Simulation summary

Si(100)-(2×1):H,OH in which every dimer carries one OH and one H and every OH sits on the same side of the row, etch step (*Si)2(*SiH)Si(OH) + H2O(g) + H2O(g) → (*Si)2Si(OH)2 + *SiH2 + H2O(g) (H2O breaking the Si-Si dimer bond, with a second H2O as the proton's relay), surface area of 1.18 nm² per cell
functional: r2SCAN+rVV10
ΔE_ZPE for the barrier measured from the adsorbed state: -0.09 eV
zero-point vibrational energy correction to the TS energy, with separated reactants as the zero of energy: 0.11 eV
ZPE correction to ΔE_coads of both molecules before reaction: 0.21 eV
zero-point energy correction to the reaction energy, from separated reactants to separated products: 0.01 eV